At the r2SCAN+D3(BJ) level, Sr₂As₂O₂TeSe₂ (C2/m) (remark: doubtful) shows an effective mass of electrons of 0.26 m_e.
According to mBEEF, potassium thallium lead chloride (KTlPb₂Cl₆) (R3) has an effective mass of electrons of 1.04 m_e.
At the DFT (r2SCAN) level, silver titanium telluride (Ag₄TiTe₄) (I4̄2m) shows an effective mass of electrons of 1.01 m_e.
According to DFT-PBEsol, KNaO (Cmce) has an effective mass of electrons of 0.36 m_e.
According to DFT-PBEsol, Al₅Sb₃As₂ (Cm) (remark: doubtful) has an effective mass of electrons of 0.37 m_e.
According to vdW-DF2, magnesium zinc cadmium selenide (Mg₄ZnCdSe₆) (C2/m) has an effective mass of electrons of 0.11 m_e.
According to MS2, GaAl3As3Sb (P3m1) has an effective mass of electrons of 0.12 m_e.
According to r2SCAN+D3(BJ)-ATM, CAl₄Cl₆O (R3m) has an effective mass of electrons of 1.48 m_e.
According to SG4, cesium lanthanum oxide (CsLaO₂) (R3̄m) has an effective mass of electrons of 0.52 m_e.
According to DFT-PBEsol, Al₅As₃Sb₂ (I4̄m2) has an effective mass of electrons of 0.24 m_e.
According to rVV10, LiYTe2 (R3m) has an effective mass of electrons of 2.38 m_e.
At the HSE06+D3(BJ) level, Al₄Se₄BrClI₂ (P1) (remark: doubtful) shows an effective mass of electrons of 0.39 m_e.